DFT results

Task: estimate the r²SCAN with HSE06 band edges result for the Br(Te) defect in Sr₂TeF₂ (space group I4/mmm, no. 139).
Answer: transition level above valence band (+1/0) 2.97 eV and transition level below conduction band (+1/0) 0.15 eV

Task: estimate the HSE06 result for the Sn(Hf)-S(O) associate in monoclinic hafnium oxide (space group P2₁/c, no. 14) (remark: a level of S_O–Sn_Hf may be missing).
Answer: metastable transition level above valence band (+2/+1) 2.39 eV, metastable transition level below conduction band (+2/+1) 3.30 eV, metastable transition level above valence band (+1/0) 1.20 eV, metastable transition level below conduction band (+1/0) 4.49 eV, metastable transition level above valence band (0/-1) 4.91 eV and metastable transition level below conduction band (0/-1) 0.78 eV

Q: What does r²SCAN+rVV10 give for the (11-1) surface of C10H8CoN2S2 (space group C2/c) (ending in H (out of CoH) over C, N, H (out of CH), C, half a plane of C, H, C (out of CH), C, C4H4S2, CN, H, Co (out of CoH) and CoH, from the bulk band edges)?
A: The electron affinity is 4.21 eV.

Task: estimate the r²SCAN with HSE06 band edges result for the V(F) defect in SrMgZnF₆ (space group P3̄1c, no. 163) (remark: further charges may be stable).
Answer: transition level above valence band (+1/-1) 5.83 eV and transition level below conduction band (+1/-1) 2.03 eV

Q: What does r²SCAN with HSE06 band edges give for the Yb(Na) defect in sodium orthogermanate (Na₄GeO₄) (space group P1̄, no. 2) (Wyck. 2i, x/a = 0.26, y/b = 0.24, z/c = 0.01) (remark: further charges may be stable)?
A: The zero phonon line (electron capture at charge +2) is 2.59 eV, the relaxation energy (electron capture at charge +2) is 0.87 eV, the mean phonon energy (electron capture at charge +2) is 69 meV, the lower bound on the Huang Rhys factor (electron capture at charge +2) is 12.6, the classical barrier to nonradiative capture (electron capture at charge +2) is 0.85 eV and the emission peak if radiative (electron capture at charge +2) is 1.72 eV.

Q: What does HSE06 give for Al on Zr's site in Sr2ZrO4 (space group Pbam)?
A: The transition level above valence band (+1/-1) is 1.13 eV and the transition level below conduction band (+1/-1) is 3.98 eV.

Q: What does r²SCAN+rVV10 with HSE06 band edges give for the Ba(Cs) defect in double perovskite Cs₂NaErCl₆ (at the defect's most favorable μ limit) (remark: further charges may be stable)?
A: The formation energy with Fermi level in mid gap is -0.91 eV.

Task: estimate the r²SCAN+U result for the (100) facet of BaFeF₄ (space group Cmc2₁, no. 36) (top layer half a layer of BaFeF₄, then BaFeF₄).
Answer: moment within spheres of topmost atoms (Fe) 3.36 μB

Q: What does r²SCAN with HSE06 band edges give for the V(O) defect in Zn₄O(AsO₄)₂ (space group P2₁/c, no. 14) (4e (0.49, 0.17, 0.01), under optimal growth conditions for forming this defect) (remark: further charges may be stable)?
A: The formation energy with Fermi level in mid gap is 0.73 eV.

Task: estimate the HSE06 result for Mg₂Ga₂Se₄S (space group P3̄m1, no. 164).
Answer: computed layer band gap 1.85 eV

Task: estimate the r²SCAN with HSE06 band edges result for the Li(Sr) defect in SrCu₂GeS₄ (space group P3₂21, no. 154) (at the defect's most favorable μ limit).
Answer: formation energy with Fermi level in mid gap 0.66 eV

Q: What does r²SCAN+rVV10 give for the (010) surface of HgCd2Te3 (space group Cc) (ending in HgCdTe2 over Cd2Te2, from the bulk band edges)?
A: The electron affinity is 4.79 eV.

Task: estimate the r2SCAN result for the (001) facet of silver thioarsenate (Ag₃AsS₄) (space group I4̄2m, no. 121) (top layer half a layer of Ag, then 2 S).
Answer: outer atoms move out from slab middle (Ag) -1.15 Å

Task: estimate the r2SCAN result for the (001) facet of La₄NiSi₃ (space group Pmm2, no. 25) (top layer La, then Si and Ni).
Answer: work function 2.54 eV

Q: What does r2SCAN give for the (0001) facet of SRO (SrRuO₃) (space group R3̄c, no. 167) (top layer Ru, then SrO₃)?
A: The work function is 4.08 eV.
In the lab, SrRuO3 (perovskite, Pnma) shows a work function of 5.2 eV.

Q: What does r²SCAN+rVV10 with HSE06 band edges give for the N(Se) defect in ordered RbSbSe₁.₅S₀.₅ (space group P1, no. 1) (1a position (0.8, 0.63, 0.46), optimal growth conditions for forming this defect) (remark: further charges may be stable)?
A: The formation energy with Fermi level at valence band top (charge 0) is 2.85 eV and the formation energy with Fermi level at valence band top (charge -1) is 3.73 eV.